Calculated properties

compound & space group & method & remark & formation energy [eV atom⁻¹] \\
\hline
W2IrCo & I4/mmm & SCAN & doubtful: it includes the strain energy of another functional's geometry & -0.1 \\